{"formula": "Sn3Si2", "sg": "Imm2", "case": "+0.5% [010] uniaxial strain", "xc": "SevenNet-l3i5 (machine-learned potential)", "E_strained − E_unstrained [meV per atom]": 0.127, "σ (uniaxial, tension positive) [GPa]": 0.281}
{"formula": "ceria (CeO2)", "sg": "Fm-3m", "case": "-3% biaxial strain in the (110) plane", "xc": "PBEsol", "E_strained − E_unstrained [meV per atom]": 23.20, "average in-plane stress (tensile positive) [GPa]": -9.693}
{"formula": "aluminum arsenate (AlAsO4)", "sg": "I-4", "case": "ε_biax = +1% in the (001) plane", "xc": "MS-PBEl", "E_strained − E_unstrained [meV per atom]": 0.153, "average in-plane stress (tensile positive) [GPa]": 0.358}
{"formula": "TiMoGeC3", "sg": "P3m1", "case": "ε_biax = +1.6% in the (0001) plane", "xc": "HSE06", "E_strained − E_unstrained [meV per atom]": 8.101, "average in-plane stress (tensile positive) [GPa]": 6.244}
{"formula": "AlNbO4", "sg": "Cmmm", "case": "+3% uniaxial strain along [100], other dimensions held", "xc": "PBEsol", "E_strained − E_unstrained [meV per atom]": 15.61, "σ (uniaxial, tension positive) [GPa]": 16.19}
{"formula": "AcScTeO6", "sg": "P312", "case": "+1% [0001] uniaxial strain", "xc": "PBEsol+D3(BJ)", "E_strained − E_unstrained [meV per atom]": 0.475, "σ (uniaxial, tension positive) [GPa]": 1.068}
{"formula": "Cs2TiSe3", "sg": "Cmcm", "case": "+2% biaxial strain in the (010) plane, other dimensions held", "xc": "SG4", "E_strained − E_unstrained [meV per atom]": 3.634, "average in-plane stress (tensile positive) [GPa]": 0.908}
{"formula": "PdSn2", "sg": "Fm-3m", "case": "-1.5% [001] uniaxial strain", "xc": "PET-OMAD-S (machine-learned potential)", "E_strained − E_unstrained [meV per atom]": 0.991, "σ (uniaxial, tension positive) [GPa]": -0.946}